Calculated properties

Sc2NiAl4Si2 (I4/mmm), (101) surface, 7.8 Å film by r²SCAN → work function φ 4.24 eV
Zr2N2O (C2/m), (010) surface, 4.3 Å film by r²SCAN → valence band maximum below the vacuum level 4.91 eV
monoclinic Ag2 Ge1 Hg1 S3 Se1 (Cm), (010) facet, d_slab = 7.9 Å by HISS+SOC → calculated bandgap 2.91 eV
tetragonal K2MgSnTe4 (potassium magnesium tin telluride) (I-42m), substitutional Sr on the K site (SrK), sublattice concentration 1/8 by WC → calculated HOMO-LUMO energy gap ΔEHL 0.000 eV
trigonal TaNb5C6 (tantalum niobium carbide) (P-3m1), substitutional S on the C site (SC) (site 3 of 3), sublattice concentration 1/24 by PBEsol (remark: doubtful) → substitution energy 0.41 eV
monoclinic S3 Se5 Sn2 V2 (Cm), 2D sheet, layer count 1 by HSE12s (remark: doubtful: this k-mesh is coarse for a metal) → work function φ 6.41 eV
intermetallic Mg2Co3Ga, thin film exposing the (10-10) face, about 8 Å thick, orientation given in the ordered crystal's axes, with iron in place of the outermost cobalt by PBEsol → density of states N(E) averaged over approximately EF ± 0.2 eV 0.880 states/eV per atom, spin polarization around the Fermi energy -42.60 %, maximum site-projected spin moment 2.393 μB
monoclinic In3 S6 Sb1 (P2_1/m), substitutional Hf on the Sb site (HfSb), sublattice concentration 1/4 by HSE06 (remark: doubtful: it includes the strain energy of another functional's geometry) → substitution energy -3.14 eV